Relaxed structures from a DFT study of NO adsorbed on Rh(111) precovered with 1.3 hfac per nm²

They can include metastable forms and reference structures, such as a clean host or a free molecule. Learned potentials proposed many of the starting structures, and made any amorphous part.

A slab (C10F12H2NO5Rh100), relaxed in rev-vdW-DF2 with the first 50 atoms held:
130
Lattice="13.4753 0 0 -6.7377 11.67 0 0 0 25" pbc="T T F"
Rh 0 1.556 6
Rh 2.695 1.556 6
Rh 5.39 1.556 6
Rh 8.085 1.556 6
Rh 10.78 1.556 6
Rh -1.347 3.89 6
Rh 1.348 3.89 6
Rh 4.043 3.89 6
Rh 6.738 3.89 6
Rh 9.433 3.89 6
Rh -2.695 6.224 6
Rh 0 6.224 6
Rh 2.695 6.224 6
Rh 5.39 6.224 6
Rh 8.085 6.224 6
Rh -4.043 8.558 6
Rh -1.347 8.558 6
Rh 1.348 8.558 6
Rh 4.043 8.558 6
Rh 6.738 8.558 6
Rh -5.39 10.892 6
Rh -2.695 10.892 6
Rh 0 10.892 6
Rh 2.695 10.892 6
Rh 5.39 10.892 6
Rh 1.348 0.778 8.2
Rh 4.043 0.778 8.2
Rh 6.738 0.778 8.2
Rh 9.433 0.778 8.2
Rh 12.128 0.778 8.2
Rh 0 3.112 8.2
Rh 2.695 3.112 8.2
Rh 5.39 3.112 8.2
Rh 8.085 3.112 8.2
Rh 10.78 3.112 8.2
Rh -1.347 5.446 8.2
Rh 1.348 5.446 8.2
Rh 4.043 5.446 8.2
Rh 6.738 5.446 8.2
Rh 9.433 5.446 8.2
Rh -2.695 7.78 8.2
Rh 0 7.78 8.2
Rh 2.695 7.78 8.2
Rh 5.39 7.78 8.2
Rh 8.085 7.78 8.2
Rh -4.043 10.114 8.2
Rh -1.347 10.114 8.2
Rh 1.348 10.114 8.2
Rh 4.043 10.114 8.2
Rh 6.738 10.114 8.2
Rh 1.355 2.335 10.348
Rh -2.694 4.67 10.346
Rh 0.007 4.672 10.348
Rh 5.4 9.331 10.347
Rh -6.732 11.663 10.35
Rh 8.07 0.002 10.357
Rh 10.783 0.003 10.357
Rh -1.318 2.32 10.395
Rh 4.036 2.338 10.414
Rh 6.728 2.328 10.353
Rh 9.431 2.337 10.359
Rh 5.371 4.646 10.376
Rh 2.698 4.675 10.372
Rh 8.081 4.665 10.357
Rh -4.046 7.019 10.386
Rh -1.345 7.011 10.351
Rh 1.376 6.989 10.389
Rh 4.043 6.993 10.362
Rh 6.735 6.993 10.355
Rh -2.702 9.343 10.373
Rh 0.006 9.335 10.355
Rh 2.715 9.324 10.383
Rh 8.079 9.31 10.407
Rh -4.038 11.664 10.356
Rh -1.369 11.659 10.398
Rh 2.685 1.616 12.532
Rh 10.779 1.569 12.527
Rh -1.357 3.91 12.516
Rh 1.304 3.938 12.508
Rh 9.471 3.916 12.514
Rh -2.68 6.219 12.518
Rh -0.015 6.239 12.519
Rh 5.426 6.212 12.549
Rh 8.098 6.203 12.527
Rh -1.326 8.546 12.511
Rh 1.357 8.573 12.517
Rh 4.038 8.646 12.548
Rh -5.431 10.884 12.546
Rh 0.004 10.858 12.518
Rh 2.677 10.925 12.525
Rh 5.368 10.942 12.509
Rh 5.376 1.539 12.604
Rh 8.117 1.547 12.615
Rh 0.021 1.577 12.6
Rh 4.023 3.922 12.57
Rh 6.757 3.921 12.609
Rh -4.059 8.549 12.585
Rh 6.7 8.566 12.586
Rh -2.713 10.897 12.748
Rh 2.704 6.258 12.76
N 6.735 2.325 13.875
O 1.442 1.281 14.24
O 5.277 8.294 14.241
C 5.082 6.931 14.469
C -5.093 11.589 14.469
O 3.703 4.189 14.557
O -3.729 8.847 14.566
C 3.628 6.636 14.681
C -3.635 11.295 14.674
C 3.056 5.323 14.763
C -3.074 9.977 14.763
O 6.724 2.314 15.08
H 3.661 0.43 15.169
H 3.075 7.441 15.182
F 1.071 4.087 15.282
F 7.321 6.823 15.33
F -1.111 8.713 15.309
F 6.14 11.431 15.32
C 6.035 6.466 15.586
C -6.037 11.121 15.592
C 1.827 5.148 15.669
F 1.024 6.239 15.693
C -1.846 9.799 15.672
F -1.022 10.872 15.669
F 6.007 5.135 15.774
F 7.507 9.801 15.82
F 1.022 0.089 16.747
F 5.685 7.056 16.757
F 2.232 4.909 16.934
F -2.254 9.598 16.942

A slab (C10F12H2NO5Rh100), relaxed in rev-vdW-DF2 with the first 50 atoms held:
130
Lattice="13.4753 0 0 -6.7377 11.67 0 0 0 25" pbc="T T F"
Rh 0 1.556 6
Rh 2.695 1.556 6
Rh 5.39 1.556 6
Rh 8.085 1.556 6
Rh 10.78 1.556 6
Rh -1.347 3.89 6
Rh 1.348 3.89 6
Rh 4.043 3.89 6
Rh 6.738 3.89 6
Rh 9.433 3.89 6
Rh -2.695 6.224 6
Rh 0 6.224 6
Rh 2.695 6.224 6
Rh 5.39 6.224 6
Rh 8.085 6.224 6
Rh -4.043 8.558 6
Rh -1.347 8.558 6
Rh 1.348 8.558 6
Rh 4.043 8.558 6
Rh 6.738 8.558 6
Rh -5.39 10.892 6
Rh -2.695 10.892 6
Rh 0 10.892 6
Rh 2.695 10.892 6
Rh 5.39 10.892 6
Rh 1.348 0.778 8.2
Rh 4.043 0.778 8.2
Rh 6.738 0.778 8.2
Rh 9.433 0.778 8.2
Rh 12.128 0.778 8.2
Rh 0 3.112 8.2
Rh 2.695 3.112 8.2
Rh 5.39 3.112 8.2
Rh 8.085 3.112 8.2
Rh 10.78 3.112 8.2
Rh -1.347 5.446 8.2
Rh 1.348 5.446 8.2
Rh 4.043 5.446 8.2
Rh 6.738 5.446 8.2
Rh 9.433 5.446 8.2
Rh -2.695 7.78 8.2
Rh 0 7.78 8.2
Rh 2.695 7.78 8.2
Rh 5.39 7.78 8.2
Rh 8.085 7.78 8.2
Rh -4.043 10.114 8.2
Rh -1.347 10.114 8.2
Rh 1.348 10.114 8.2
Rh 4.043 10.114 8.2
Rh 6.738 10.114 8.2
Rh 6.735 2.332 10.349
Rh -1.346 7.012 10.345
Rh 6.736 6.999 10.346
Rh -1.343 2.326 10.352
Rh 1.351 2.34 10.357
Rh 4.041 2.335 10.358
Rh 9.426 2.341 10.358
Rh 0.003 4.689 10.383
Rh 2.693 4.696 10.39
Rh 5.385 4.66 10.355
Rh 8.08 4.691 10.399
Rh 10.776 4.671 10.353
Rh -4.039 7.009 10.351
Rh 1.358 7.005 10.358
Rh 4.037 6.998 10.373
Rh -5.382 9.338 10.36
Rh -2.669 9.343 10.413
Rh 0.007 9.338 10.35
Rh 2.72 9.325 10.368
Rh 5.399 9.321 10.409
Rh -6.709 11.652 10.392
Rh -4.041 11.661 10.372
Rh -1.358 11.663 10.391
Rh 1.34 11.667 10.358
Rh 4.051 11.663 10.36
Rh -0.015 1.555 12.529
Rh 2.685 1.578 12.521
Rh 10.774 1.557 12.528
Rh -1.358 3.853 12.524
Rh 1.322 3.883 12.524
Rh 3.997 3.888 12.514
Rh 9.458 3.905 12.517
Rh -2.719 6.186 12.506
Rh -0.066 6.178 12.542
Rh 5.368 6.172 12.506
Rh -4.022 8.528 12.547
Rh 6.684 8.522 12.537
Rh 1.351 8.597 12.545
Rh 0.009 10.873 12.509
Rh 2.69 10.912 12.527
Rh 5.388 10.907 12.523
Rh 5.363 1.549 12.607
Rh 8.114 1.54 12.616
Rh 6.73 3.899 12.608
Rh 8.057 6.231 12.596
Rh -1.335 8.514 12.585
Rh 4.026 8.571 12.585
Rh -2.686 10.885 12.588
Rh 2.664 6.229 12.75
Rh -5.396 10.875 12.757
N 6.737 2.325 13.879
O -0.382 7.437 14.243
O 7.592 7.614 14.24
C 0.897 7.949 14.462
C -4.802 8.466 14.471
O 3.969 8.111 14.564
O -3.103 11.009 14.57
C 1.877 6.834 14.675
C -5.273 9.875 14.676
C 3.3 6.988 14.761
C -4.409 11.019 14.765
O 6.729 2.323 15.085
H 1.452 5.954 15.174
H 7.227 9.956 15.172
F 2.444 1.681 15.31
F 5.357 5.877 15.283
F -3.552 6.598 15.32
F -0.138 9.936 15.322
C -3.927 7.879 15.593
C 0.84 9.025 15.562
C 1.878 0.5 15.68
F 0.535 0.675 15.693
F 3.512 4.76 15.669
C 4.059 6 15.663
F 2 9.696 15.698
F -2.815 8.593 15.821
F 8.836 7.841 16.748
F 0.559 8.444 16.756
F 2.272 0.248 16.945
F 4.054 6.457 16.933

A slab (C10F12H2NO5Rh100), relaxed in rev-vdW-DF2 with the first 50 atoms held:
130
Lattice="13.4753 0 0 -6.7377 11.67 0 0 0 25" pbc="T T F"
Rh 0 1.556 6
Rh 2.695 1.556 6
Rh 5.39 1.556 6
Rh 8.085 1.556 6
Rh 10.78 1.556 6
Rh -1.347 3.89 6
Rh 1.348 3.89 6
Rh 4.043 3.89 6
Rh 6.738 3.89 6
Rh 9.433 3.89 6
Rh -2.695 6.224 6
Rh 0 6.224 6
Rh 2.695 6.224 6
Rh 5.39 6.224 6
Rh 8.085 6.224 6
Rh -4.043 8.558 6
Rh -1.347 8.558 6
Rh 1.348 8.558 6
Rh 4.043 8.558 6
Rh 6.738 8.558 6
Rh -5.39 10.892 6
Rh -2.695 10.892 6
Rh 0 10.892 6
Rh 2.695 10.892 6
Rh 5.39 10.892 6
Rh 1.348 0.778 8.2
Rh 4.043 0.778 8.2
Rh 6.738 0.778 8.2
Rh 9.433 0.778 8.2
Rh 12.128 0.778 8.2
Rh 0 3.112 8.2
Rh 2.695 3.112 8.2
Rh 5.39 3.112 8.2
Rh 8.085 3.112 8.2
Rh 10.78 3.112 8.2
Rh -1.347 5.446 8.2
Rh 1.348 5.446 8.2
Rh 4.043 5.446 8.2
Rh 6.738 5.446 8.2
Rh 9.433 5.446 8.2
Rh -2.695 7.78 8.2
Rh 0 7.78 8.2
Rh 2.695 7.78 8.2
Rh 5.39 7.78 8.2
Rh 8.085 7.78 8.2
Rh -4.043 10.114 8.2
Rh -1.347 10.114 8.2
Rh 1.348 10.114 8.2
Rh 4.043 10.114 8.2
Rh 6.738 10.114 8.2
Rh -0.005 4.668 10.348
Rh 2.696 4.665 10.35
Rh -1.353 6.997 10.349
Rh -2.704 9.333 10.344
Rh 2.69 0 10.363
Rh 5.378 0.006 10.357
Rh 8.089 0.002 10.353
Rh -1.329 2.316 10.392
Rh 1.351 2.333 10.352
Rh 4.021 2.324 10.384
Rh 6.734 2.342 10.357
Rh 9.44 2.342 10.384
Rh 5.395 4.667 10.354
Rh 8.087 4.674 10.366
Rh 10.764 4.654 10.367
Rh 1.344 7.006 10.353
Rh 4.056 7.006 10.355
Rh 6.763 6.998 10.423
Rh 9.429 6.996 10.362
Rh -0.033 9.326 10.395
Rh 2.695 9.338 10.354
Rh 5.402 9.335 10.374
Rh 8.078 9.313 10.403
Rh 4.066 11.654 10.391
Rh 6.739 11.66 10.362
Rh 8.074 1.54 12.522
Rh 10.785 1.55 12.522
Rh -1.34 3.909 12.517
Rh 6.746 3.904 12.504
Rh 1.326 3.963 12.504
Rh -2.649 6.207 12.547
Rh 0.023 6.239 12.512
Rh 2.703 6.24 12.521
Rh 5.369 6.22 12.53
Rh -4.026 8.623 12.537
Rh 1.331 8.568 12.52
Rh 4.001 8.554 12.515
Rh -2.669 10.898 12.502
Rh 0.01 10.916 12.528
Rh 2.679 10.898 12.525
Rh -0.001 1.631 12.556
Rh 5.408 1.556 12.614
Rh 4.039 3.941 12.606
Rh 9.447 3.877 12.582
Rh -1.363 8.566 12.602
Rh 6.738 8.56 12.571
Rh -5.371 10.899 12.561
Rh 2.661 1.573 12.683
Rh 8.111 6.216 12.744
Rh 5.383 10.896 12.758
N 4.099 2.399 13.908
O -2.791 8.28 14.248
O 1.165 1.272 14.287
C -2.995 6.918 14.468
C -5.752 11.573 14.494
O 9.153 4.174 14.566
O 6.403 8.824 14.556
C 9.024 6.619 14.666
C 6.271 11.264 14.691
C 8.479 5.295 14.759
C 5.725 9.941 14.76
O 4.115 2.434 15.109
H 8.447 7.421 15.143
H 12.441 0.387 15.194
F 6.563 3.977 15.309
F 3.784 8.64 15.292
F -3.504 11.334 15.323
F -0.781 6.889 15.391
C -2.047 6.435 15.582
C -4.81 11.11 15.623
F -1.987 5.093 15.683
C 7.255 5.091 15.667
F 6.397 6.133 15.651
C 4.504 9.732 15.668
F 3.665 10.793 15.686
F -4.942 9.802 15.913
F 1.656 0.136 16.755
F -2.466 6.917 16.779
F 7.669 4.914 16.94
F 4.921 9.517 16.934

A slab (C10F12H2NO5Rh100), relaxed in rev-vdW-DF2 with the first 50 atoms held:
130
Lattice="13.4753 0 0 -6.7377 11.67 0 0 0 25" pbc="T T F"
Rh 0 1.556 6
Rh 2.695 1.556 6
Rh 5.39 1.556 6
Rh 8.085 1.556 6
Rh 10.78 1.556 6
Rh -1.347 3.89 6
Rh 1.348 3.89 6
Rh 4.043 3.89 6
Rh 6.738 3.89 6
Rh 9.433 3.89 6
Rh -2.695 6.224 6
Rh 0 6.224 6
Rh 2.695 6.224 6
Rh 5.39 6.224 6
Rh 8.085 6.224 6
Rh -4.043 8.558 6
Rh -1.347 8.558 6
Rh 1.348 8.558 6
Rh 4.043 8.558 6
Rh 6.738 8.558 6
Rh -5.39 10.892 6
Rh -2.695 10.892 6
Rh 0 10.892 6
Rh 2.695 10.892 6
Rh 5.39 10.892 6
Rh 1.348 0.778 8.2
Rh 4.043 0.778 8.2
Rh 6.738 0.778 8.2
Rh 9.433 0.778 8.2
Rh 12.128 0.778 8.2
Rh 0 3.112 8.2
Rh 2.695 3.112 8.2
Rh 5.39 3.112 8.2
Rh 8.085 3.112 8.2
Rh 10.78 3.112 8.2
Rh -1.347 5.446 8.2
Rh 1.348 5.446 8.2
Rh 4.043 5.446 8.2
Rh 6.738 5.446 8.2
Rh 9.433 5.446 8.2
Rh -2.695 7.78 8.2
Rh 0 7.78 8.2
Rh 2.695 7.78 8.2
Rh 5.39 7.78 8.2
Rh 8.085 7.78 8.2
Rh -4.043 10.114 8.2
Rh -1.347 10.114 8.2
Rh 1.348 10.114 8.2
Rh 4.043 10.114 8.2
Rh 6.738 10.114 8.2
Rh 1.342 2.329 10.347
Rh 1.345 7.009 10.338
Rh 4.042 7 10.347
Rh -0.009 9.341 10.347
Rh 5.392 0 10.355
Rh 8.084 0.007 10.364
Rh 10.773 0.005 10.378
Rh -1.349 2.336 10.367
Rh 4.046 2.336 10.357
Rh 6.749 2.331 10.354
Rh 9.458 2.328 10.407
Rh 2.666 4.65 10.39
Rh -2.684 4.677 10.422
Rh -0.006 4.686 10.377
Rh 5.388 4.656 10.356
Rh 8.104 4.652 10.363
Rh -4.033 6.993 10.37
Rh -1.359 7.006 10.356
Rh 6.744 6.998 10.351
Rh -5.38 9.326 10.381
Rh -2.714 9.324 10.369
Rh 2.668 9.331 10.4
Rh 5.385 9.352 10.377
Rh -4.046 11.668 10.355
Rh 6.719 11.657 10.367
Rh 0.053 1.533 12.542
Rh 2.723 1.552 12.522
Rh 4.007 3.904 12.514
Rh 9.465 3.903 12.529
Rh -1.336 3.955 12.548
Rh 0.063 6.243 12.516
Rh 2.737 6.226 12.509
Rh 5.394 6.222 12.517
Rh 8.055 6.206 12.518
Rh 4.052 8.541 12.521
Rh 6.729 8.546 12.512
Rh -1.354 8.609 12.544
Rh -5.381 10.896 12.515
Rh -2.69 10.911 12.524
Rh -0.001 10.883 12.509
Rh 2.663 10.886 12.533
Rh 5.362 1.543 12.612
Rh 8.098 1.551 12.625
Rh 1.338 3.884 12.597
Rh 6.729 3.921 12.607
Rh 1.347 8.541 12.599
Rh -4.052 8.57 12.591
Rh 5.404 10.88 12.572
Rh -2.696 6.251 12.743
Rh 10.805 1.552 12.772
N 6.714 2.351 13.88
O -0.076 3.616 14.25
O 0.361 7.459 14.25
C -0.258 2.246 14.461
C -0.926 7.956 14.463
O -3.991 8.112 14.571
O 5.143 11.157 14.562
C 11.77 1.934 14.679
C -1.898 6.832 14.664
C 11.227 0.611 14.786
C -3.322 6.99 14.764
O 6.668 2.373 15.085
H -1.467 5.945 15.146
H 11.209 2.724 15.19
F 8.096 5.902 15.34
F 2.519 11.051 15.345
F 1.971 2.207 15.353
F 0.083 9.935 15.363
C 0.702 1.768 15.566
C -0.898 9.022 15.573
F 0.748 0.428 15.68
C 10.046 0.412 15.744
F 9.935 4.76 15.674
C 9.404 6.011 15.683
F -2.06 9.692 15.691
F 9.27 1.509 15.864
F 0.306 2.27 16.763
F -0.642 8.431 16.768
F 10.518 0.103 16.971
F 9.452 6.461 16.954

A slab (C10F12H2O4Rh100), relaxed in rev-vdW-DF2 with the first 50 atoms held:
128
Lattice="13.4753 0 0 -6.7377 11.67 0 0 0 25" pbc="T T F"
Rh 0 1.556 6
Rh 2.695 1.556 6
Rh 5.39 1.556 6
Rh 8.085 1.556 6
Rh 10.78 1.556 6
Rh -1.347 3.89 6
Rh 1.348 3.89 6
Rh 4.043 3.89 6
Rh 6.738 3.89 6
Rh 9.433 3.89 6
Rh -2.695 6.224 6
Rh 0 6.224 6
Rh 2.695 6.224 6
Rh 5.39 6.224 6
Rh 8.085 6.224 6
Rh -4.043 8.558 6
Rh -1.347 8.558 6
Rh 1.348 8.558 6
Rh 4.043 8.558 6
Rh 6.738 8.558 6
Rh -5.39 10.892 6
Rh -2.695 10.892 6
Rh 0 10.892 6
Rh 2.695 10.892 6
Rh 5.39 10.892 6
Rh 1.348 0.778 8.2
Rh 4.043 0.778 8.2
Rh 6.738 0.778 8.2
Rh 9.433 0.778 8.2
Rh 12.128 0.778 8.2
Rh 0 3.112 8.2
Rh 2.695 3.112 8.2
Rh 5.39 3.112 8.2
Rh 8.085 3.112 8.2
Rh 10.78 3.112 8.2
Rh -1.347 5.446 8.2
Rh 1.348 5.446 8.2
Rh 4.043 5.446 8.2
Rh 6.738 5.446 8.2
Rh 9.433 5.446 8.2
Rh -2.695 7.78 8.2
Rh 0 7.78 8.2
Rh 2.695 7.78 8.2
Rh 5.39 7.78 8.2
Rh 8.085 7.78 8.2
Rh -4.043 10.114 8.2
Rh -1.347 10.114 8.2
Rh 1.348 10.114 8.2
Rh 4.043 10.114 8.2
Rh 6.738 10.114 8.2
Rh 1.352 2.336 10.348
Rh 5.4 9.331 10.35
Rh 10.787 0 10.357
Rh -1.319 2.321 10.396
Rh 4.027 2.333 10.411
Rh 6.724 2.327 10.356
Rh 9.437 2.333 10.355
Rh -2.693 4.671 10.35
Rh 0.006 4.673 10.352
Rh 2.698 4.675 10.372
Rh 5.369 4.653 10.37
Rh 8.081 4.671 10.353
Rh -4.044 7.02 10.386
Rh -1.344 7.011 10.356
Rh 1.374 6.99 10.393
Rh 4.043 6.995 10.363
Rh 6.735 6.996 10.355
Rh -2.702 9.341 10.373
Rh 0.007 9.333 10.36
Rh 2.715 9.323 10.385
Rh 8.079 9.31 10.41
Rh -6.732 11.663 10.351
Rh -4.041 11.661 10.358
Rh -1.376 11.656 10.395
Rh 1.34 11.668 10.352
Rh 2.687 1.621 12.534
Rh 5.406 1.555 12.527
Rh 8.091 1.563 12.528
Rh 10.779 1.572 12.525
Rh -1.363 3.909 12.519
Rh 1.311 3.936 12.508
Rh 6.758 3.885 12.522
Rh 9.433 3.888 12.52
Rh -2.686 6.212 12.521
Rh -0.016 6.239 12.523
Rh 5.428 6.204 12.547
Rh 8.101 6.2 12.519
Rh -1.322 8.556 12.513
Rh 1.354 8.578 12.521
Rh -5.429 10.887 12.547
Rh 0.012 10.908 12.528
Rh 2.674 10.924 12.524
Rh 5.366 10.942 12.511
Rh 0.018 1.579 12.599
Rh 4.061 3.9 12.585
Rh -4.056 8.55 12.586
Rh 4.038 8.644 12.551
Rh 6.701 8.561 12.588
Rh 2.71 6.249 12.755
Rh -2.706 10.902 12.751
O 1.443 1.287 14.238
O 5.286 8.284 14.245
C 5.09 6.919 14.464
C -5.092 11.595 14.469
O 3.697 4.177 14.566
O -3.727 8.853 14.564
C 3.635 6.627 14.676
C -3.635 11.302 14.671
C 3.058 5.316 14.764
C -3.07 9.984 14.757
H 3.661 0.438 15.164
H 3.084 7.435 15.174
F 1.066 4.094 15.288
F 7.326 6.825 15.331
F -1.107 8.723 15.307
F 6.143 11.438 15.324
C 6.047 6.436 15.569
C -6.034 11.129 15.594
F 6.046 5.096 15.711
C 1.827 5.152 15.671
F 1.031 6.247 15.691
C -1.848 9.804 15.672
F -1.026 10.88 15.682
F 7.511 9.809 15.823
F 1.027 0.097 16.748
F 5.682 6.974 16.759
F 2.23 4.916 16.938
F -2.261 9.593 16.939
